lanthanum bismuth iron oxide (LaBiFe2O6) (space group #155) by RPBE => net spin moment 0.66 μB per atom